H interstitial in amorphous In-Sn-O (In:Sn = 9:1), electron chemical potential at the CBM, ½H2 as the reservoir by HISS (remark: a learned potential made the glass; the activation energy is too high, to judge by measurements on In-Ga-Zn oxides) => σ(E_f,min + E_m,LR) over samples, q = +1 0.12 eV
interstitial H in amorphous In-Ga-Sn oxide (In:Ga:Sn = 4:1:1), Fermi level at the conduction band minimum, against ½H2 by HISS (remark: a learned potential made the glass; the activation energy is too high, to judge by measurements on In-Ga-Zn oxides) => σ(E_f,min + E_m,LR) over samples, q = +1 0.13 eV